OsScGe [P-62m], face: (0 0 1), rich: Ge by r2SCAN -> γ_(001) (most stable termination, Ge-rich limit) 1.35 J m⁻²